Simulation summary

Calculations on the gas-phase reaction Hf2Br8 → 2 HfBr4 with PBE0-D3(BJ) (remark: not checked against measurements) yield an enthalpy change of dissociation at 298 K of 27.9 kJ/mol and a Δ_rS(298 K, 1 bar) of 151 J/(mol K).
Calculations on the reaction MoCl5 → MoCl4* + Cl* at a full inhibitor layer of 1,2,4-triazole (bound by triazole → C2H2N3* + ½ H2; 5.6 per nm²) on clean (100) surface of TiN (supercell area 1.78 nm², p_gas = 10 Pa) with transition-state theory on optB88-vdW//r2SCAN+rVV10 (remark: not checked against measurements; its electronic state is in doubt; with estimated vibrations) yield an Arrhenius activation energy referenced to the adsorbed state at 400 °C of 1.93 eV, a log10 of the surface reaction rate constant relative to the adsorbed state, k in s⁻¹, T = 400 °C of -1.2, a log10 of the rate constant of the reverse reaction in s⁻¹ at 400 °C of 0.7 and a log10 of the forward turnover frequency in s⁻¹ at 400 °C, neglecting the reverse reaction of -6.3.
Calculations on the reaction [C6H5N]H* + Ru(EtCp)2 → [C6H5N]Ru(EtCp)* + EtCpH (Ru(EtCp)2 = bis(ethylcyclopentadienyl)ruthenium) at a full inhibitor layer of aniline (bound by aniline → C6H6N* + ½ H2; 3.4 per nm²) on bare WC(0001), ending in W (supercell area 0.88 nm², p_gas = 10 Pa) with transition-state theory on r2SCAN+rVV10 (remark: not checked against measurements; crowded by its periodic images; with estimated vibrations) yield a log10 A (s⁻¹), reaction from the adsorbed state, 250 °C of 13.4 and a log10 of the surface reaction rate constant relative to the adsorbed state, k in s⁻¹, T = 250 °C of -5.8.
Calculations on a (111) superlattice of perovskite SrTiO3 and LaScO3 (3 and 1 cation planes in turn, stress-free, space group P1, pseudocubic axes a ≤ b ≤ c) with PBEsol on r2SCAN+rVV10 geometries (remark: not checked against measurements; its symmetry isn't settled) yield a site-averaged aa component of the O Born effective charge tensor of -2.99 e, a ⟨Z*_bb⟩ of O of -3.03 e and a mean oxygen Born dynamical charge along c of -3.01 e.
Calculations on the band of the Hf-Cl stretch of Cl bonded to Hf (mixed with the motion of the slab's own bonds; 2 modes per cell) at the reacting site after the step Si-H* + HfCl4 → Si-HfCl3* + HCl on (0001) face of 4H-SiC with each surface silicon capped by a single hydrogen atom (supercell cross-section 1.0 nm²) with rev-vdW-DF2 (remark: not checked against measurements; the product may have lower forms; less sure, as it couples to atoms that were held) yield an infrared band strength per cell for out-of-plane polarisation of 17 km/mol.
Calculations on the gas-phase reaction InHBr2 → InBr2 + H with a collision-limit estimate on r2SCAN-D4//PBE0-D3(BJ) (remark: not checked against measurements) yield a log10 k_∞ (s⁻¹), upper bound, 200 °C of -12.5, a log10 k_∞ (s⁻¹), upper bound, 300 °C of -7.5 and a log10 k_∞ (s⁻¹), upper bound, 400 °C of -3.9.
With ωB97X-D3(BJ), we obtain for gaseous MoO(OH)⁺ (triplet, cation of: hydroxooxomolybdenum) a harm. freq. (mode 1/6, ascending) of 172 cm⁻¹, a harm. freq. (mode 2/6, ascending) of 484 cm⁻¹, a harm. freq. (mode 3/6, ascending) of 542 cm⁻¹, a harm. freq. (mode 4/6, ascending) of 806 cm⁻¹, a harm. freq. (mode 5/6, ascending) of 1151 cm⁻¹ and a harm. freq. (mode 6/6, ascending) of 3846 cm⁻¹.
Calculations on a metal–ferroelectric–metal stack (P4mm BaTiO3 (001) film, CoAl (001) electrodes with Co termination, short-circuited) (16 cation planes thick, ending in TiO2 below and BaO above, CsCl-type CoAl strained to fit the film, abrupt single-domain model, polarized away from the top interface, planes counted from the interface that the polarization points away from) with r2SCAN+rVV10 (remark: not checked against measurements) yield a mean QTAIM charge of the cations in cation plane 7 of 1.56 e, a mean QTAIM charge of the cations in cation plane 8 of 2.30 e, a mean QTAIM charge of the cations in cation plane 9 of 1.56 e, a mean QTAIM charge of the cations in cation plane 10 of 2.30 e, a mean QTAIM charge of the cations in cation plane 11 of 1.56 e and a mean QTAIM charge of the cations in cation plane 12 of 2.30 e.